Formula & Space group & Case & Theory & Remark & Result \\
\hline
Mg2Zn5O7 & C2/m & In substituting for Zn (site 1 of 3), 1 in 15 & HSE06 & - & calculated largest eigenvalue gap in the neighborhood of the Fermi level 2.857 eV; calculated energy gap between occupied and unoccupied states 0.000 eV \\
TiPdNiSn & F-43m & - & PET-OMat-S (machine-learned potential) & - & E$_f$ -0.49 eV per atom \\
V$_2$WMoTe$_8$ & No. 156 & - & r²SCAN+rVV10 & - & lattice parameter a 3.571 angstrom; c lattice constant 28.16 angstrom \\
Mg$_2$Ac$_4$Ni$_2$O$_{11}$N & No. 6 & distant dopant pair & HSE06 & - & calculated largest eigenvalue gap in the neighborhood of the Fermi level 1.551 eV; calculated energy gap between occupied and unoccupied states 1.551 eV; net spin magnetization integrated over the cell 2 μ_B; largest local magnetic moment (spin contribution) 0.684 μ_B \\
Zr$_5$Te$_4$ & No. 87 & Bi$_{Zr}$ center (12-fold site), 1 of 15 replaced & SOGGA & doubtful: it includes the strain energy of another functional's geometry & substitutional energy 0.95 eV \\
GeSi5 & Pm & - & r2SCAN & - & lattice parameter a 3.858 angstrom; b 6.377 angstrom; c lattice constant 10.20 angstrom \\
Ra$_2$PbTeO$_6$ & No. 225 & (110) facet, film thickness 6.2 Å & r2SCAN & - & E$_{vac}$ − E$_{CBM}$ 2.39 eV \\
Ti$_5$Ga$_2$N$_3$ & No. 166 & V$_{Ti}^{0}$ center (site 2 of 3), vs. pure elements, 40 atoms/cell & BEEF-vdW & doubtful: it includes the strain energy of another functional's geometry & E$_{form}$ 3.09 eV \\
La$_5$Y$_3$S$_8$ & No. 166 & Y$_{La}^{0}$ center (site 1 of 3), vs. pure elements, 32 atoms/cell & PET-MAD-S 1.6 (machine-learned potential) & - & E$_{form}$ 0.17 eV \\
FeRh3Al2 & P4/mmm & (101) surface, 8.4 Å film & r2SCAN & - & surface formation energy 2.53 J m⁻² \\
Pd$_5$S$_2$ & No. 2 & V$_{Pd}^{0}$ center (4-fold site), 28-atom supercell, S-rich conditions & MS-B86bl & doubtful: it includes the strain energy of another functional's geometry & E$_{form}$ 0.05 eV \\
Cu$_2$HgSiS$_4$ & No. 31 & Co$_{Hg}$ center, 1 of 4 replaced & HSE06 & - & substitutional energy -1.29 eV \\